DFT results

Ga2InBAs3P (Cm); PBEsol (remark: without LO-TO splitting); ω_max(Γ) 614 cm⁻¹